K2MnGeF6 (space group R-3) by r²SCAN+U shifted to the HSE06 gap → onset of direct absorption at 1 per μm 5.02 eV, calculated onset above band gap 0.37 eV, onset of direct absorption at 10 per μm 5.40 eV, direct absorption at 589 nm 0.00 per μm, efficiency of an ideal solar cell 0.5 μm thick by direct absorption 0.0 %
KLiSn2Cl6 (space group P1, No. 1) by r²SCAN+rVV10 shifted to the HSE06 gap → onset of direct absorption at 1 per μm 4.19 eV, calculated onset above band gap 0.22 eV, onset of direct absorption at 10 per μm 4.57 eV, direct absorption at 589 nm 0.00 per μm, efficiency of an ideal solar cell 0.5 μm thick by direct absorption 0.0 %